Computed values

formula & space group & system & theory & remark & result \\
\hline
rutile GeO2 & P42/mnm & interstitial H, charge +1, no free-carrier scattering, 1e20 defects/cm³ & PBEsol (partly with r²SCAN force constants) + T-matrix and Boltzmann transport & the same calculation in r2SCAN missed its lab check on dopants that give free carriers; the defect's scattering is probably a little low & ⟨τ$_{ph}$-def⁻¹⟩ at 1.5 THz (IFC perturbation only) 0.17 ns⁻¹; ⟨τ$_{ph}$-def⁻¹⟩ at 2 THz (IFC perturbation only) 0.47 ns⁻¹; ⟨τ$_{ph}$-def⁻¹⟩ at 3 THz (IFC perturbation only) 2.4 ns⁻¹; ⟨τ$_{ph}$-def⁻¹⟩ at 4 THz (IFC perturbation only) 11 ns⁻¹; ⟨τ$_{ph}$-def⁻¹⟩ at 6 THz (IFC perturbation only) 31 ns⁻¹; ⟨τ$_{ph}$-def⁻¹⟩ at 8 THz (IFC perturbation only) 30 ns⁻¹ \\
NH$_2$/H-terminated Si(100)-(2×1) (one of each per dimer, all NH$_2$ on one side of the row) & - & etch step (*Si)2(*SiH)Si(NH2) + HCl(g) → (*Si)2(*SiH)SiCl + NH3(g) (HCl replacing NH2), 1.18 nm² cell & HSE06-D3(BJ)//r²SCAN+rVV10 with a CCSD(T) cluster correction & r2SCAN+rVV10 missed its lab check on barriers; a higher saddle may lie on the way; the saddle covers only a later part of the step; the saddle covers only part of the step & reverse barrier from the adsorbed products 0.53 eV \\
In-doped Pbcn HfO$_2$ (6.25 cat.% In) with compensating O vacancies on 1.56% of O sites & - & clamped to the polar phase's (001) plane at 0% biaxial strain, in its own lowest orientation, one quasi-random Hf30In2O63 cell & DFT (PBEsol) & not checked against measurements & calculated bandgap (counting any defect levels) 3.27 eV \\
reaction Mo(cyclo[CCHCHCHCHCH])* → Mo* + cyclo[CCHCHCHCHCH]* on Mo(321) precovered with 7.2 C per nm² & - & 1.11 nm² cell & optB88-vdW//rev-vdW-DF2 & this method puts whole depositions too far uphill; the surface itself rearranges; the layer rearranges into a higher form than its reference, and a lower one may exist & ΔE of reaction with adsorbates at infinite separation 0.15 eV \\
bare (110)-oriented tantalum surface & - & Si atom (in C3H9Si; bonded to 3 C, and to 3 Ta of the surface) of reacted SiMe3Cl (split into C3H9Si (on Ta) and Cl (on Ta)), coverage 0.81 per nm² & PBEsol ΔSCF on r²SCAN+rVV10 geometries & not checked against measurements; other products may be lower & Si 2p3/2 CLS (reference: Si bonded to 3 C and Cl in gaseous SiMe3Cl, adsorbate-free surface WF added) -2.15 eV \\
zircon (ZrSiO$_4$) & - & tungsten incorporated on the silicon sublattice ($\mathrm{W_{Si}}$) & r²SCAN with HSE06 band edges & - & ZPL position for hole capture by a center of charge +1 3.43 eV; reorganization energy for hole capture by the q = +1 defect 1.28 eV; mean phonon energy E$_{ph}$ for capture of a hole by the +1 charge state 73 meV; lower bound on the HR factor for hole capture at charge +1 17.4; classical hole capture barrier from the configuration coordinate diagram (initial charge +1) 0.91 eV; free-to-bound emission linewidth at 300 K (hole capture in charge state +1) 0.76 eV \\
InP & F-43m & Ge on In's site at the P core of the 90° Shockley partial, Burgers vector 1/6⟨112⟩, line along ⟨110⟩, glide plane (111), core structure: glide set, with the double-period reconstruction, one defect per 16.7 Å of line & HSE06 on r²SCAN geometries & not checked against measurements; includes the potential of a charged line, which depends on the cell & +1/-1 charge-state transition energy at the dislocation core, referenced to the bulk valence band edge 1.09 eV \\
2H-WS$_2$ & P6$_3$/mmc, hexagonal & molybdenum–vacancy defect pair ($\mathrm{Mo_{W}}$–$\mathrm{Vac_{S}}$), 2H polytype, at the measured lattice, charge 0, atom: S with 2 W at 2.36 Å and 1 Mo at 2.37 Å, 2.4 Å from the defect & r2SCAN meta-GGA & - & ground-state Bader charge of S -0.67 e; change in S Bader charge relative to the perfect crystal 0.01 e \\